Calculated properties

GW (G0W0@r²SCAN) predicts that Rb4Al3GaSi2Ge2 (space group No. 44) has a theoretical bandgap of 0.40 eV.